Relaxed structures from a DFT study of AuSn (P63/mmc); NiAs-type structure, in shear on (0001) along [1-100]

They can include metastable forms, forms that only their symmetry keeps from distorting, and reference structures, such as a clean host or a free molecule. Many lattices were held, and may come from another functional.

The crystal (AuSn), relaxed in r2SCAN with its shear strain held at 1.4% and its other strains free:
{"group": "C2/m", "cell": {"a": 7.547, "b": 4.358, "c": 5.607, "beta": 90.8}, "sites": [["Au", "2a", 0, 0, 0], ["Au", "2c", 0, 0, 0.5], ["Sn", "4i", "1/6", 0.5, 0.25]]}

The crystal (AuSn), relaxed in r2SCAN with its shear strain held at 3.5% and its other strains free:
{"group": "C2/m", "cell": {"a": 7.547, "b": 4.359, "c": 5.612, "beta": 92.0}, "sites": [["Au", "2a", 0, 0, 0], ["Au", "2c", 0, 0, 0.5], ["Sn", "4i", 0.1664, 0.5, 0.25]]}

The crystal (AuSn), relaxed in r2SCAN with its shear strain held at 7% and its other strains free:
{"group": "C2/m", "cell": {"a": 7.554, "b": 4.362, "c": 5.628, "beta": 94.0}, "sites": [["Au", "2a", 0, 0, 0], ["Au", "2c", 0, 0, 0.5], ["Sn", "4i", 0.1649, 0.5, 0.2507]]}

The crystal (AuSn), relaxed in r2SCAN with its shear strain held at 10.5% and its other strains free:
{"group": "C2/m", "cell": {"a": 7.573, "b": 4.356, "c": 5.659, "beta": 95.97}, "sites": [["Au", "2a", 0, 0, 0], ["Au", "2c", 0, 0, 0.5], ["Sn", "4i", 0.1625, 0.5, 0.2537]]}

The crystal (AuSn), relaxed in r2SCAN with its shear strain held at 14% and its other strains free:
{"group": "C2/m", "cell": {"a": 7.583, "b": 4.362, "c": 5.702, "beta": 97.91}, "sites": [["Au", "2a", 0, 0, 0], ["Au", "2c", 0, 0, 0.5], ["Sn", "4i", 0.1567, 0.5, 0.2601]]}

The crystal (AuSn), relaxed in r2SCAN with its shear strain held at 12.25% and its other strains free:
{"group": "C2/m", "cell": {"a": 7.58, "b": 4.355, "c": 5.681, "beta": 96.94}, "sites": [["Au", "2a", 0, 0, 0], ["Au", "2c", 0, 0, 0.5], ["Sn", "4i", 0.1603, 0.5, 0.2562]]}

The crystal (AuSn), relaxed in r2SCAN with its shear strain held at 17.5% and its other strains free:
{"group": "C2/m", "cell": {"a": 7.585, "b": 4.394, "c": 5.738, "beta": 99.85}, "sites": [["Au", "2a", 0, 0, 0], ["Au", "2c", 0, 0, 0.5], ["Sn", "4i", 0.1474, 0.5, 0.2691]]}

The crystal (AuSn), relaxed in r2SCAN with its shear strain held at 13.05% and its other strains free:
{"group": "C2/m", "cell": {"a": 7.581, "b": 4.358, "c": 5.69, "beta": 97.39}, "sites": [["Au", "2a", 0, 0, 0], ["Au", "2c", 0, 0, 0.5], ["Sn", "4i", 0.1588, 0.5, 0.2578]]}

The crystal (AuSn), relaxed in PBEsol with its shear strain held at 1.4% and its other strains free:
{"group": "C2/m", "cell": {"a": 7.504, "b": 4.333, "c": 5.552, "beta": 90.8}, "sites": [["Au", "2a", 0, 0, 0], ["Au", "2c", 0, 0, 0.5], ["Sn", "4i", 0.1666, 0.5, 0.25]]}

The crystal (AuSn), relaxed in PBEsol with its shear strain held at 3.5% and its other strains free:
{"group": "C2/m", "cell": {"a": 7.505, "b": 4.334, "c": 5.556, "beta": 92.0}, "sites": [["Au", "2a", 0, 0, 0], ["Au", "2c", 0, 0, 0.5], ["Sn", "4i", 0.1664, 0.5, 0.25]]}

The crystal (AuSn), relaxed in PBEsol with its shear strain held at 7% and its other strains free:
{"group": "C2/m", "cell": {"a": 7.512, "b": 4.337, "c": 5.569, "beta": 94.0}, "sites": [["Au", "2a", 0, 0, 0], ["Au", "2c", 0, 0, 0.5], ["Sn", "4i", 0.1651, 0.5, 0.2506]]}

The crystal (AuSn), relaxed in PBEsol with its shear strain held at 10.5% and its other strains free:
{"group": "C2/m", "cell": {"a": 7.536, "b": 4.332, "c": 5.594, "beta": 95.98}, "sites": [["Au", "2a", 0, 0, 0], ["Au", "2c", 0, 0, 0.5], ["Sn", "4i", 0.1635, 0.5, 0.2525]]}

The crystal (AuSn), relaxed in PBEsol with its shear strain held at 17.5% and its other strains free:
{"group": "C2/m", "cell": {"a": 7.526, "b": 4.383, "c": 5.663, "beta": 99.88}, "sites": [["Au", "2a", 0, 0, 0], ["Au", "2c", 0, 0, 0.5], ["Sn", "4i", 0.1496, 0.5, 0.2656]]}

The crystal (AuSn), relaxed in PBEsol with its shear strain held at 12.25% and its other strains free:
{"group": "C2/m", "cell": {"a": 7.538, "b": 4.337, "c": 5.612, "beta": 96.96}, "sites": [["Au", "2a", 0, 0, 0], ["Au", "2c", 0, 0, 0.5], ["Sn", "4i", 0.1614, 0.5, 0.2546]]}

The crystal (AuSn), relaxed in PBEsol with its shear strain held at 15.75% and its other strains free:
{"group": "C2/m", "cell": {"a": 7.532, "b": 4.36, "c": 5.65, "beta": 98.9}, "sites": [["Au", "2a", 0, 0, 0], ["Au", "2c", 0, 0, 0.5], ["Sn", "4i", 0.1544, 0.5, 0.2613]]}

The crystal (AuSn), relaxed in PBEsol with its shear strain held at 14% and its other strains free:
{"group": "C2/m", "cell": {"a": 7.54, "b": 4.343, "c": 5.632, "beta": 97.93}, "sites": [["Au", "2a", 0, 0, 0], ["Au", "2c", 0, 0, 0.5], ["Sn", "4i", 0.1587, 0.5, 0.2573]]}

The crystal (AuSn), relaxed in RPBE with its shear strain held at 1.4% and its other strains free:
{"group": "C2/m", "cell": {"a": 7.727, "b": 4.461, "c": 5.725, "beta": 90.8}, "sites": [["Au", "2a", 0, 0, 0], ["Au", "2c", 0, 0, 0.5], ["Sn", "4i", "1/6", 0.5, 0.25]]}

The crystal (AuSn), relaxed in RPBE with its shear strain held at 3.5% and its other strains free:
{"group": "C2/m", "cell": {"a": 7.727, "b": 4.464, "c": 5.731, "beta": 92.0}, "sites": [["Au", "2a", 0, 0, 0], ["Au", "2c", 0, 0, 0.5], ["Sn", "4i", 0.1662, 0.5, 0.2501]]}

The crystal (AuSn), relaxed in RPBE with its shear strain held at 7% and its other strains free:
{"group": "C2/m", "cell": {"a": 7.731, "b": 4.466, "c": 5.749, "beta": 94.0}, "sites": [["Au", "2a", 0, 0, 0], ["Au", "2c", 0, 0, 0.5], ["Sn", "4i", 0.1649, 0.5, 0.2507]]}

The crystal (AuSn), relaxed in RPBE with its shear strain held at 10.5% and its other strains free:
{"group": "C2/m", "cell": {"a": 7.745, "b": 4.461, "c": 5.783, "beta": 95.97}, "sites": [["Au", "2a", 0, 0, 0], ["Au", "2c", 0, 0, 0.5], ["Sn", "4i", 0.1625, 0.5, 0.2533]]}

The crystal (AuSn), relaxed in RPBE with its shear strain held at 14% and its other strains free:
{"group": "C2/m", "cell": {"a": 7.759, "b": 4.465, "c": 5.829, "beta": 97.9}, "sites": [["Au", "2a", 0, 0, 0], ["Au", "2c", 0, 0, 0.5], ["Sn", "4i", 0.1569, 0.5, 0.2596]]}

The crystal (AuSn), relaxed in RPBE with its shear strain held at 12.25% and its other strains free:
{"group": "C2/m", "cell": {"a": 7.753, "b": 4.462, "c": 5.804, "beta": 96.94}, "sites": [["Au", "2a", 0, 0, 0], ["Au", "2c", 0, 0, 0.5], ["Sn", "4i", 0.1601, 0.5, 0.256]]}

The crystal (AuSn), relaxed in RPBE with its shear strain held at 17.5% and its other strains free:
{"group": "C2/m", "cell": {"a": 7.776, "b": 4.495, "c": 5.862, "beta": 99.84}, "sites": [["Au", "2a", 0, 0, 0], ["Au", "2c", 0, 0, 0.5], ["Sn", "4i", 0.1477, 0.5, 0.2691]]}

The crystal (AuSn), relaxed in RPBE with its shear strain held at 13.13% and its other strains free:
{"group": "C2/m", "cell": {"a": 7.757, "b": 4.463, "c": 5.816, "beta": 97.43}, "sites": [["Au", "2a", 0, 0, 0], ["Au", "2c", 0, 0, 0.5], ["Sn", "4i", 0.1587, 0.5, 0.2576]]}
